Computed values

HSE06 on r2SCAN geometries gives an In atom (with a share of the trapped electrons; neighbours O at 2.20, 2.26, 2.28, 2.40 and 2.59 Å; nearest metal In at 2.90 Å; 2.02 Å from the defect) at an O vacancy (charge 0; the missing O was bonded to 4 In; nearest metals In at 2.0 Å, In at 2.1 Å, In at 2.2 Å, In at 2.6 Å and Ga at 3.5 Å) in amorphous In-Ga-Zn oxide (In:Ga:Zn = 3:1:2) (remark: such values missed their lab check, which had only other elements; a learned potential made the glass; includes a lasting rearrangement of the glass) a ¹¹⁵In quadrupole coupling C_Q (eQV_zz/h) of -192 MHz and a quadrupole asymmetry parameter η of 0.39.

HSE06 on r2SCAN geometries predicts that an O atom (bonded to 3 In and 1 Ga; 3.96 Å from the defect) at an O vacancy holding one H (charge -1; as H on metal; the missing O was bonded to 3 In; nearest metals In at 1.9 Å, In at 2.0 Å, In at 2.4 Å, In at 3.0 Å and Ga at 3.5 Å) in amorphous In-Ga-Zn oxide (In:Ga:Zn = 3:2:1) (remark: such values missed their lab check; a learned potential made the glass; metals trap two of the electrons, and in HSE06 such forms are almost never as stable as charge +1) has a ¹⁷O quadrupolar coupling constant C_Q of 2.87 MHz.

HSE06 gives a Ca dopant on an In site in indium(III) antimonide (chemical potentials referenced to the elemental phases) (remark: an unsure finite-size correction; not checked against measurements) an E<sub>form</sub> (E<sub>F</sub> at midgap) of 0.18 eV, a lowest-formation-energy charge state at midgap of 0.00 e, a formation energy at the VBM for charge state 0 of 0.18 eV and a formation energy at the VBM for charge state -1 of 0.43 eV.

rev-vdW-DF2 predicts that the reaction Mo((CH3)3CN)2(N(CH3)2)2* → Mo(CH3C(CH2)(CH3)N)((CH3)3CN)(N(CH3)2)2* + H* on Si-terminated Mo5Si3(110) (remark: the barrier may be too low, as DFT didn't follow the whole path) has a breaking C-H bond distance at the TS of 1.58 Å, an imaginary frequency of the transition state (magnitude, rigid slab) of 732 cm^-1, a net Bader charge on the adsorbate in the activated complex of -0.90 e and a zero-point energy contribution to the forward activation barrier of -0.17 eV.

DD-r2SCAN gives Ga on the Zn site paired with Zn on the Ga site in IGZO in P2/m, monoclinic (ordered-cation model, N↑ − N↓ equivalent to 1 μB at q = +1 and 0 μB at q = 0, q = 0 not in its lowest-energy configuration but a metastable one) (remark: such values missed their lab check) a full width at half maximum of the emission band at 0 K for electron capture at charge +1 of 0.51 eV.

DD-RSH-CAM predicts that a K dopant on a Zn site in magnesium zinc oxide MgZnO<sub>2</sub> in Pmc2<sub>1</sub>, orthorhombic (ordered alloy) (remark: this method missed its lab check on levels) has a zero-phonon line for electron capture in charge state 0 of 3.20 eV, a reorganization energy for electron capture by the q = 0 defect of 1.27 eV, an average phonon energy ⟨ħω⟩ for electron trapping at a defect of charge 0 of 52 meV, a lower limit of the Huang-Rhys parameter for electron capture at q = 0 of 24.5, a classical barrier for nonradiative electron capture in the 0 charge state of 0.73 eV and an emission peak energy for radiative electron capture in charge state 0 of 1.93 eV.

DLPNO-CCSD(T)/CBS//B3LYP-D4 plus ωB97M-V/SMD solvation gives the aqueous cleavage of the Si-N bond of SiH(OH)2-NHSiH3 (a cluster model of silicon nitride) by two HF (3 further explicit waters, etchant at 1 mol/L, its parts already together, associative path) (remark: this method missed its lab check; in ωB97M-V/SMD it lies below a neighboring minimum, so is no barrier from that side) a ΔG(isolated reactants → transition state 2) for cleavage of the Si–N bond at 25 °C of -11.9 kJ/mol.

DD-r2SCAN predicts that Pt on Ti's site in rutile TiO2 in P42/mnm (net spin 1 μB at charge -1 and 0 μB at charge -2) (remark: the spin is unsure; depends on the cell's size; the host also self-traps holes; such values missed their lab check) has a vertical PL energy, valence band hole captured by the defect at q = -2 of 2.71 eV.

PBEsol gives the Σ19 (331)[1-10] symmetric tilt grain boundary in fcc Ir (pulled along its normal at 0 K with the lateral lattice held, 28-site bicrystal 2.7 Å across at its narrowest with boundaries 13 Å apart, 450 eV cutoff, strain counted from the clean bicrystal's length, tension positive) a normal stress σ at a strain of 0% of 0.7 GPa, a normal stress σ at a strain of 3% of 16.0 GPa, a normal stress σ at a strain of 6% of 27.5 GPa, a normal stress σ at a strain of 9% of 34.1 GPa, a normal stress σ at a strain of 12% of 36.1 GPa and a normal stress σ at a strain of 15% of 38.7 GPa.

HISS predicts that an O vacancy near the interface of the (001) face of monoclinic HfO<sub>2</sub> on amorphous SiO<sub>2</sub> (0.8 Å from interface 2 in m-HfO<sub>2</sub>) (remark: one site in one model; shallow levels aren't counted; a lower state of another sort isn't counted) has a favored charge state at E<sub>F</sub> = E<sub>V</sub> of monoclinic HfO<sub>2</sub> of 2 e and a defect charge state favoured when the Fermi level sits at the conduction-band minimum of m-HfO<sub>2</sub> of -1 e.

r2SCAN ΔSCF gives C on O's site next to Mo on In's site in bixbyite In2O3 in Ia-3 (charge +3, on the In site with 6 O at 2.18 Å, atom: O with 1 C at 1.34 Å and 2 In at 2.19 to 2.45 Å, 1.3 Å from the defect) (remark: such values missed their lab check) an initial-state contribution to the O 1s core-level shift relative to the perfect crystal of 3.24 eV.

DD-RSH-CAM gives an Ir dopant on a Zn site in magnesium zinc selenide MgZn<sub>7</sub>Se<sub>8</sub> in F-43m, cubic (atomically ordered alloy, substitution at the 4b Wyckoff site, 4 neighbouring Se atoms, average site–Se distance 2.47 Å) a r<sub>min</sub>(Ir–Se), charge state q = -1 of 2.45 Å and an off-center displacement of Ir (charge state -1) of 0.27 Å.